Simulation summary

At the r²SCAN level, Ac7B2N9 (P3, trigonal) shows a V/N of 18.0 Å^3/atom.
According to r²SCAN, La2Al3I15 (R32) has a crystal density of 2.66 g/cm3, an energy above the lowest-energy combination of other phases of 18 meV/atom and a cohesive energy per atom of 3.04 eV atom⁻¹.
According to r²SCAN+D4, CdI2-type GeI2 (P-3m1) (no spin) has a ΔE_f of -0.31 eV atom⁻¹. Measurements on GeI2 (P-3m1) find a formation enthalpy of -88.002 kJ/mol (298 K).
At the r²SCAN+U level, nickel orthotellurate (R-3, rhombohedral) shows a crystal density of 6.10 g/cm3 and an energy above the lowest-energy combination of other phases of 47 meV/atom.